Computed values

With optB86b-vdW on r2SCAN geometries, we obtain for Sc migration by the vacancy mechanism in W in Im-3m (on W's site, paired with a vacancy of W) (remark: the same calculation in r2SCAN missed its lab check on differences between solutes) an activation energy of diffusion with equilibrium vacancies of 4.99 eV and an activation energy of diffusion at a fixed vacancy concentration of 1.71 eV.

With r2SCAN+rVV10, we obtain for Hf0.5Zr0.5O2 with the monoclinic P21/c structure and dual cation substitution by Ba (6.25%) and W (6.25%) (σ = 0, single SQS configuration, Hf14Zr14Ba2W2O64) (remark: not checked against measurements) a Hill bulk modulus of 181 GPa and a Hill shear modulus of 64 GPa.

Calculations on the Os_Ga defect in wurtzite GaN (charge 0, spin 1/2, about Cs symmetry, nucleus: Ga with 4 N at 1.95 to 1.96 Å, 3.21 Å from the atom with the most spin) with HSE06 (remark: the isotropic part lacks core polarization) yield a principal ⁶⁹Ga hyperfine value (smallest in size) of 71.8 MHz, a principal ⁶⁹Ga hyperfine value (middle in size) of 72.5 MHz and a principal ⁶⁹Ga hyperfine value (largest in size) of 80.4 MHz.

Calculations on a bilayer of GaSe-type Ga2SSe (S-Ga-Ga-Se from the bottom) on GaS sliding from AbbA BccB to AbbA CaaC stacking (stacking sequence read from the bottom up, capital letters denote anions, lattice-matched by strain) with HSE06-D3(BJ) on r2SCAN+rVV10 geometries (remark: not checked against measurements) yield a change in the electrostatic potential step (vacuum above minus below) of 7.7 mV and a switchable 2D polarization (half the magnitude of the change in the vertical dipole per area) of 0.034 pC/m.

Calculations on the H_i defect in cubic AlAs (total magnetic moment 1 μB for q = 0 and 0 μB for q = -1) with HSE06 (remark: one charge is never the lowest (negative U); from an extrapolated curve; such values missed their lab check) yield a relaxation energy (charge 0, from the geometry of charge -1) of 0.61 eV and a Huang Rhys factor (charge 0, from the geometry of charge -1) of 29.

Calculations on the gas-phase ion-pair formation e⁻ + TaCl(NMe2) → TaCl⁻ + NMe2⁺ (rearranged) + e⁻ with B2GP-PLYP-D3(BJ)//ωB97X-D3(BJ) (remark: not checked against measurements; a ground state's spin is unsure) yield a thermochemical threshold energy at 0 K of 8.97 eV.

Calculations on the reactant complex for gas-phase abstraction from Ga(C2H5)3 by NH2 to give Ga(C2H4)(C2H5)2 and NH3 (2S+1 = 2) with PBE0-D3(BJ)//ωB97X-D3(BJ) (remark: not checked against measurements) yield an enthalpy at 298 K relative to the separated reactants of -122.0 kJ/mol.

Calculations on the etch step (*O)2Si(OH)2 + HCl(g) + H2O(g) → (*O)2SiCl(OH) + H2O(g) + H2O(g) (HCl replacing OH, with H2O as the proton's relay) on α-quartz SiO2(0001) with 9.7 Q2 silanols (OH groups) per nm² (1.44 nm² supercell) with ωB97M-V//r2SCAN+rVV10 with a CCSD(T) cluster correction (remark: not checked against measurements; a proton is already shared or passed in the adsorbed state) yield a co-adsorption energy of both molecules before reaction (negative if bound) of -0.59 eV.

Calculations on a shorted capacitor of polar (Pca21) Hf0.5Zr0.5O2 (111) between Rh(111) electrodes (6 cation planes thick, ordered alloy, fcc Rh strained to fit the film, abrupt single-domain model, polarization counted from cubic fluorite, with 1/2 H added for each outermost cation at its top interface, polarized away from the top interface) with RPBE on r2SCAN+rVV10 geometries (remark: not checked against measurements) yield a shift of the top interface's electron barrier from the stoichiometric interface's of 0.10 eV.

With ωB97X-D3(BJ), we obtain for the transition structure for forming SnCl and CH3Cl from SnCl2 and CH3 by gas-phase abstraction (doublet pathway) a Sn-Cl distance (breaking bond) of 2.43 Å, a Sn-Cl Mayer bond order (breaking bond) of 0.85, a C-Cl distance (forming bond) of 2.17 Å and a C-Cl Mayer bond order (forming bond) of 0.43.

With optB86b-vdW on r2SCAN geometries, we obtain for chromium diffusion via vacancies in MoSi2 in I4/mmm (Mo sublattice, paired with V_Mo, rich limits at the elemental references or the onset of spontaneous vacancy formation, other compounds not considered) (remark: the same calculation in r2SCAN missed its lab check; may not be converged with the cell's size; an upper bound; diffusion in real samples may be far faster) an activation energy of diffusion with equilibrium vacancies (Mo-rich) of 9.52 eV and an activation energy of diffusion with equilibrium vacancies (Si-rich) of 8.15 eV.

Calculations on an O atom (bonded to 1 Ga and 3 Zn; 3.01 Å from the defect) at interstitial H (charge -1; as a hydroxyl; nearest metals Zn at 2.2 Å, Ga at 2.5 Å, Zn at 2.5 Å, Zn at 2.7 Å and Ga at 3.0 Å) in amorphous Ga-Zn oxide (Ga:Zn = 1:1) with LAK on r2SCAN geometries (remark: such values missed their lab check; a learned potential made the glass; metals trap two of the electrons) yield a quadrupole coupling C_Q of ¹⁷O of 2.71 MHz.

With r2SCAN, we obtain for Ag at the metal/ceramic-type coincidence boundary joining Ir(111) to the Si-terminated (111) face of 3C-SiC (one impurity atom per 0.77 nm², near-coincidence match of 4:3 surface cells, in-plane rotation 30°, misfit accommodated by straining SiC 1.9% and 1.9%) (remark: this method missed its lab check; an idealized interface, with no sites tried inside the SiC; the conductor would break within itself first; includes a transfer of charge that parted faces wouldn't have) a Rice-Wang change in the work of separation per solute atom (negative if embrittling) (solute on the SiC fracture surface) of -0.55 eV and a change in the work of separation per area (solute on the SiC fracture surface) of -0.11 J/m².

Calculations on heavily cadmium-doped AlP (F-43m, 1.5×10²¹ dopant atoms/cm³ on 6.25% of the aluminum sites) (regularly spaced neutral dopants, constrained to the pristine r2SCAN cell, no SO coupling) with r2SCAN (remark: not checked against measurements) yield a Fermi level below the valence band edge (undoped host with as many holes in rigid bands) of 0.207 eV and a density of states at the Fermi level (undoped host with as many holes in rigid bands) of 1.1e+22 per eV per cm³.

Calculations on a Zn atom (neighbours O at 1.91, 1.98, 2.01 and 2.10 Å; nearest metal Zn at 2.71 Å; 2.88 Å from the defect) at interstitial H (charge +1; as a hydroxyl; nearest metals Zn at 2.4 Å, Zn at 2.5 Å, Zn at 2.5 Å, Zn at 2.6 Å and Zn at 2.8 Å) in a-Ga-Zn-O (cation ratio Ga:Zn = 1:5) with LAK ΔSCF on r2SCAN geometries (remark: not checked against measurements; a learned potential made the glass; includes a lasting rearrangement of the glass; without the cell's charged background, about 0.2 eV higher per unit of positive charge) yield a core-level Zn 2p binding-energy shift (relative to its element's mean in the defect-free film) of 0.22 eV.

With HSE06 ΔSCF on r2SCAN+rVV10 geometries, we obtain for a C atom (in C2H5Al; bonded to 3 H and C) of the adsorbed product of the step O-H* + O-AlEt2* → (O)2AlEt* + C2H6 (earlier: AlEt3 monomer binds at O-H and loses Et as C2H6) on a-InGaZnO4 functionalized with OH at 6.9 groups/nm² (at a coverage of 0.86/nm²) (remark: not checked against measurements; one small patch, and a learned potential made the glass; the surface is metastable, as it has a lower form; the product may have lower forms) a core-level C 1s binding-energy shift (relative to C bonded to 3 H and C in gaseous AlEt3) of -1.34 eV.